Calculations on an O atom (neighbours Ga at 1.85 Å (which has 4 O), Zn at 2.05 Å (4 O), Zn at 2.13 Å (5 O), In at 2.15 Å (5 O); 3.01 Å from the defect) at an O vacancy (charge 0; the missing O was bonded to 1 In, 1 Ga and 1 Zn; nearest metals Ga at 1.8 Å, In at 2.1 Å, Zn at 2.4 Å, Ga at 2.8 Å and Ga at 3.2 Å) in am-InGaZnO4 with r²SCAN (remark: not checked against measurements; a learned potential made the glass; it may ionize in a larger cell; with the core hole its sign may differ) yield an initial-state O 1s binding-energy shift (relative to its element's mean in the defect-free film) of 0.38 eV and an initial-state O 1s binding-energy shift (relative to the same atom without the defect) of 0.26 eV.